DFT-PBEsol predicts that CuMgO₂ (space group P-6m2) has a ρ_calc of 4.577 g/cm3, an avg. NN distance rNN of 2.011 Å, a lattice parameter a of 3.484 Å, a c of 4.136 Å and a ⟨dNN⟩ (Cu site, 4-fold coordination) of 2.026 Å. DFT-r2SCAN gives Sc₄ZnMgO₈ (space group F-43m) (+1.2% uniaxial strain parallel to [001]) a ρ_calc of 3.917 g/cm3, an avg. NN distance rNN of 2.053 Å, a shortest Sc nearest-neighbour distance of 2.111 Å, a maximum first-shell bond length around scandium of 2.131 Å and a mean transverse strain ε_trans of -0.395 %. DFT-PBEsol gives CuKH₃ (space group Pm-3m) a ρ_calc of 3.554 g/cm3, an avg. NN distance rNN of 1.986 Å, a lattice parameter a of 3.668 Å and a ⟨dNN⟩ (Cu site, 6-fold coordination) of 1.834 Å. DFT-PBEsol gives wurtzite SiC (from an initial WZ structure) a ρ_calc of 3.202 g/cm3, an avg. NN distance rNN of 1.887 Å, a lattice parameter a of 3.081 Å, a c of 5.057 Å and a min. NN distance for Si of 1.887 Å. Experiment gives it a density of 3.2 g/cm³ (2H wurtzite, single crystal, X-ray density, X-ray diffraction) and a = 3.081, c = 5.039 Å (α, wurtzite). DFT-PBE predicts that MnCd₄Te₅ (space group Imm2) has a ρ_calc of 5.437 g/cm3, an avg. NN distance rNN of 2.802 Å, a lattice parameter a of 4.635 Å, a length of lattice vector b of 23.09 Å, a c of 6.522 Å and a ⟨dNN⟩ (Mn site, 4-fold coordination) of 2.736 Å. DFT-PBE gives cubic GaAs (-2% (001) biaxial strain) a ρ_calc of 5.124 g/cm3, an avg. NN distance rNN of 2.479 Å, a shortest As nearest-neighbour distance of 2.479 Å, a maximum first-shell bond length around arsenic of 2.479 Å and a lattice strain Δd/d0 of the (001) planes of 1.734 %. In experiments on unstrained GaAs (zincblende, F-43m), the density is 5.32 g/cm³ (300 K). DFT-r2SCAN gives Cu₂Sc (space group I4/mmm) a ρ_calc of 6.390 g/cm3, an avg. NN distance rNN of 2.658 Å, a lattice parameter a of 3.273 Å, a c of 8.347 Å and a ⟨dNN⟩ (Sc site, 14-fold coordination) of 2.887 Å. PBE+D3(BJ) gives ZnGeN2 (space group P-6m2) a ρ_calc of 5.329 g/cm3, an avg. NN distance rNN of 1.877 Å, a lattice parameter a of 3.252 Å, a c of 5.651 Å and a ⟨dNN⟩ (Ge site, 3-fold coordination) of 1.877 Å. DFT-PBEsol gives NbTa₂HfC₄ (space group R3m) a ρ_calc of 12.57 g/cm3, an avg. NN distance rNN of 2.231 Å, a lattice parameter a of 3.167 Å, a c of 31.08 Å and a ⟨dNN⟩ (Nb site, 6-fold coordination) of 2.235 Å. DFT-PBE predicts that CsCl-type AlTi has a ρ_calc of 3.846 g/cm3, an avg. NN distance rNN of 2.758 Å, a lattice parameter a of 3.185 Å and a min. NN distance for Al of 2.758 Å. Experimentally, AlTi (P4/mmm) has a density of 3.91 g/cm³. DFT-PBEsol gives Nb₂Ta₂HfC₅ (space group P-1) (chemically ordered, C2/m) a ρ_calc of 11.67 g/cm3 and an avg. NN distance rNN of 2.223 Å. DFT-PBEsol gives NbO₂ (space group I4₁/a) a ρ_calc of 6.011 g/cm3, an avg. NN distance rNN of 1.949 Å, a lattice parameter a of 9.602 Å, a c of 5.988 Å and a min. NN distance for Nb of 1.927 Å. Measurements on NbO2 (tetragonal, I41/a) find a density of 5.951 g/cm³ (298 K, X-ray density). DFT-PBE gives AgInO (space group C2/m) a ρ_calc of 6.453 g/cm3, an avg. NN distance rNN of 2.179 Å, a lattice parameter a of 6.457 Å, a length of lattice vector b of 7.285 Å, a c of 10.46 Å and a conventional unit cell angle β of 92.34 °. PBE+D3(BJ) predicts that SbNbAs₂Br₂ (space group P-6m2) has a ρ_calc of 5.555 g/cm3, an avg. NN distance rNN of 2.801 Å, a lattice parameter a of 3.796 Å, a c of 12.56 Å and a ⟨dNN⟩ (Br site, 3-fold coordination) of 3.044 Å. DFT (LDA) gives SiWO4 (space group Cmmm) a ρ_calc of 8.281 g/cm3, an avg. NN distance rNN of 1.800 Å, a lattice parameter a of 6.321 Å, a length of lattice vector b of 6.558 Å, a c of 2.669 Å and a ⟨dNN⟩ (W site, 6-fold coordination) of 2.013 Å. DFT-PBE predicts that Ni₃CoZr₄Si₄ (space group Pm) has a ρ_calc of 6.568 g/cm3, an avg. NN distance rNN of 2.478 Å, a lattice parameter a of 6.491 Å, a length of lattice vector b of 3.814 Å, a c of 7.274 Å and a conventional unit cell angle β of 90.11 °. DFT-r2SCAN gives NbNa₃O₈ (space group I-42m) a ρ_calc of 3.286 g/cm3, an avg. NN distance rNN of 1.749 Å, a lattice parameter a of 6.165 Å, a c of 7.707 Å and a d_avg (Na site to first-shell neighbours) of 2.684 Å. DFT-PBE gives SnZnO2 (space group P-4m2) a ρ_calc of 5.718 g/cm3, an avg. NN distance rNN of 2.103 Å, a lattice parameter a of 3.486 Å, a c of 5.163 Å and a ⟨dNN⟩ (Sn site, 4-fold coordination) of 2.329 Å. DFT-PBEsol gives In₂BSb₂As (space group Imm2) a ρ_calc of 5.939 g/cm3, an avg. NN distance rNN of 2.392 Å, a lattice parameter a of 4.074 Å, a length of lattice vector b of 12.64 Å, a c of 6.071 Å and a ⟨dNN⟩ (B site, 4-fold coordination) of 2.277 Å. DFT-PBEsol gives Sn₃C₃Si₂ (space group P3m1) a ρ_calc of 5.637 g/cm3, an avg. NN distance rNN of 2.168 Å, a lattice parameter a of 3.515 Å, a c of 12.34 Å and a ⟨dNN⟩ (C site, 4-fold coordination) of 2.151 Å. DFT-PBE predicts that Co₃MnLi₄O₈ (space group C2/m) has a ρ_calc of 4.763 g/cm3, an avg. NN distance rNN of 1.976 Å, a lattice parameter a of 10.02 Å, a length of lattice vector b of 5.682 Å, a c of 5.745 Å and a conventional unit cell angle β of 124.3 °. PBE+D3(BJ) predicts that MoSnS₃Se (space group P3m1) has a ρ_calc of 5.367 g/cm3, an avg. NN distance rNN of 2.528 Å, a lattice parameter a of 3.373 Å, a c of 12.24 Å and a ⟨dNN⟩ (Sn site, 6-fold coordination) of 2.628 Å. DFT-PBE predicts that Sn₂BiAuO₆ (space group Pmm2) has a ρ_calc of 8.518 g/cm3, an avg. NN distance rNN of 2.099 Å, a lattice parameter a of 4.102 Å, a length of lattice vector b of 8.687 Å, a c of 4.045 Å and a ⟨dNN⟩ (Bi site, 2-fold coordination) of 2.288 Å. DFT-PBE predicts that ordered In₀.₅Sc₀.₅N (space group P3m1) has a ρ_calc of 5.097 g/cm3, an avg. NN distance rNN of 2.132 Å, a lattice parameter a of 3.565 Å, a c of 5.558 Å and a ⟨dNN⟩ (Sc site, 4-fold coordination) of 2.124 Å. DFT-r2SCAN predicts that vacancy-ordered double perovskite SnCs₂Cl₆ (space group Fm-3m) (-0.75% (001) biaxial strain) has a ρ_calc of 3.497 g/cm3, an avg. NN distance rNN of 2.724 Å, a shortest Cl nearest-neighbour distance of 2.452 Å, a maximum first-shell bond length around chlorine of 2.457 Å and a lattice strain Δd/d0 of the (001) planes of 0.713 %. DFT-PBEsol predicts that Cd5ZnSe6 (space group P-3m1) has a ρ_calc of 7.079 g/cm3, an avg. NN distance rNN of 2.769 Å, a lattice parameter a of 3.926 Å, a c of 19.35 Å and a ⟨dNN⟩ (Zn site, 6-fold coordination) of 2.682 Å. DFT-PBEsol gives Sn₂NaCsCl₆ (space group P4/mmm) a ρ_calc of 3.060 g/cm3, an avg. NN distance rNN of 2.949 Å, a lattice parameter a of 5.475 Å, a c of 10.97 Å and a ⟨dNN⟩ (Na site, 12-fold coordination) of 3.806 Å. DFT-PBEsol gives SnZnAu₂Se₄ (space group Ama2) a ρ_calc of 7.218 g/cm3, an avg. NN distance rNN of 2.486 Å, a lattice parameter a of 8.388 Å, a length of lattice vector b of 8.344 Å and a c of 11.75 Å. DFT-r2SCAN predicts that HfO₂ (space group I4₁/amd) has a ρ_calc of 3.914 g/cm3, an avg. NN distance rNN of 1.936 Å, a lattice parameter a of 6.323 Å, a c of 8.935 Å and a min. NN distance for Hf of 1.936 Å. Experimentally, HfO2 (phase not stated) has a density of 10.2 g/cm³. PBE+D3(BJ) gives As₂Sb₂Se₃Te₃ (space group Cm) a ρ_calc of 6.297 g/cm3, an avg. NN distance rNN of 2.667 Å, a lattice parameter a of 14.19 Å, a length of lattice vector b of 3.985 Å, a c of 9.509 Å and a conventional unit cell angle β of 96.31 °. DFT (LDA) gives ordered Ca₀.₅Ba₀.₅H₂ (space group P-6m2) a ρ_calc of 3.739 g/cm3, an avg. NN distance rNN of 2.430 Å, a lattice parameter a of 4.084 Å, a c of 5.578 Å and a ⟨dNN⟩ (Ba site, 3-fold coordination) of 2.358 Å. DFT-PBEsol gives TaAl₃O₇ (space group C222₁) a ρ_calc of 5.632 g/cm3, an avg. NN distance rNN of 1.877 Å, a lattice parameter a of 7.260 Å, a length of lattice vector b of 9.505 Å, a c of 6.390 Å and a d_avg (Al site to first-shell neighbours) of 2.100 Å.